{"compound": "orthorhombic Ti₅Ge₄", "space_group": "Pnma", "method": "RPBE", "remark": "+1.34 eV on another face", "RPBE adsorption energy difference E_ads(H) − E_ads(N) [eV]": 0.63}